| Crystal | Symmetry | Case | Method | Remark | Result |
|---|---|---|---|---|---|
| Si(100)-(2×1), with one H on each dimer atom | - | band of the umbrella of CH3 bonded to N (3 modes per cell) at the reacting site after the step Si-H* + Hf(NEtMe)4 → Si-Hf(NEtMe)3* + HNEtMe, 1.2 nm² cell | rev-vdW-DF2 | the product may have lower forms | ω_harm (intensity-weighted mean) 1396 cm⁻¹ |
| monoclinic HfO2 | P21/c, #14 | Hf-site Nb complexed with Hf-site Si, charge +1, C1 symmetry, local vibrational mode: the 2nd highest of 2, mainly a stretch of O-Si | HSE06 at r2SCAN's lattice | its lab check passed, but had no case like this; may lie within the host's longitudinal optical band | wave number within the harmonic approximation 872 cm⁻¹ |
| α-cristobalite SiO2(101) with 4.9 single silanols per nm² | - | band of the torsion of OH bonded to Si (one mode per cell) at the reacting site before the step O-HfCl3* + H2S → O-HfCl2(SH)* + HCl (earlier: HfCl4 binds at O-H and loses Cl as HCl), 1.6 nm² cell | rev-vdW-DF2 | such values missed their lab check in r2SCAN+rVV10 | wave number (harmonic) 501 cm⁻¹ |
| β-Si3N4(0001) covered with NH2 (6.0 nm⁻²) and NH (6.0 nm⁻²) | - | band of the symmetric N-H stretch of NH2 bonded to Si (2 modes per cell) at the reacting site after the step N-H* + Hf(NMe2)4 → N-Hf(NMe2)3* + HNMe2, in-plane cell area of 1.5 nm² | rev-vdW-DF2 | such values missed their lab check in r2SCAN+rVV10; the product may have lower forms | ω_harm (intensity-weighted mean) 3395 cm⁻¹ |